Calculated properties

SrIrZnCd [Cm] | GGA-PBEsol | volume 23.7 Å³ per atom
InAlPAs [Pmm2], -1.2% (010) biaxial strain | MACE-MPA-0+D3(BJ) (machine-learned potential) | volume 23.7 Å³ per atom
Pb3SnO6 [R-3], at 1.5 GPa | WC | volume 14.1 Å³ per atom
half-Heusler TiPtGe [F-43m], -3% (110) biaxial strain | PET-MAD-S 1.6 (machine-learned potential) | volume 16.9 Å³ per atom
Cu2ZnGeTe2Se2 [P1] | r²SCAN | volume 24.4 Å³ per atom
CaZrCl6 [Fm-3m] | HSE | volume 35.3 Å³ per atom
ZrCu2Ga [Fm-3m] | DFT-LDA | volume 14.1 Å³ per atom
Ba2Zn2SnAs [P-6m2] | AM05 | volume 28.5 Å³ per atom